- AlRhRuZr [F-43m, #216]: DFT (r2SCAN) calculated electronic band gap 0.0 eV
- Pt2GeP2S [Pm, #6]: hybrid DFT (HSE06) calculated electronic band gap 0.4 eV